Simulation summary

wurtzite-type GaN with lanthanum substituted on 16.7% of the cation sites (zero external stress, random alloy modelled by one Ga40La8N48 SQS) was studied in DFT-LDA (remark: not checked against measurements), where its square of the thickness-mode electromechanical coupling factor kt equals 2.8 %.

Within a mean-field microkinetic model on r²SCAN+rVV10//rev-vdW-DF2 (worse than guessing on published processes), thermal ALD of molybdenum films on Mo(110) by sequential exposures to Mo(N(CH3)2)4 and Zn(C2H5)2 (doses: 10 Pa for 2 s then 100 Pa for 10 s, with 5 s purges) (remark: this model missed its lab check; the model has no sink for the precursor's carbon, so any that stays limits growth; saturation is unsure, as dense layers rebuild the surface; the cycles deposit an excess of the co-reactant's metal, with solid C favoured) is found to have a net Mo GPC at 100 °C of 0.00 atoms/nm².

dissociative ionization of gaseous GaH by electron impact to give Ga + H⁺ + 2 e⁻ was studied in CCSD(T)//ωB97X-D3(BJ) (remark: not checked against measurements), where its thermochemical reaction threshold ΔE(0 K) equals 16.40 eV.

Within DFT (r2SCAN), an O atom (bonded to 1 In, 2 Ga and 1 Zn; 3.57 Å from the defect) at interstitial H (charge -1; as H on metal; nearest metals Zn at 1.6 Å, Ga at 2.2 Å, Zn at 2.7 Å, Ga at 2.9 Å and In at 3.0 Å) in a-In–Ga–Zn–O with cation ratio In:Ga:Zn = 1:3:2 (remark: not checked against measurements; a learned potential made the glass; usually not the lowest form at this charge; without the cell's charged background, about 0.2 eV higher per unit of positive charge; with the core hole its sign may differ) is found to have an O 1s XPS binding energy shift (initial-state approximation) referenced to the mean of all O sites in the defect-free film of -0.28 eV and a defect-induced initial-state shift in the O 1s binding energy of the same atom of 0.19 eV.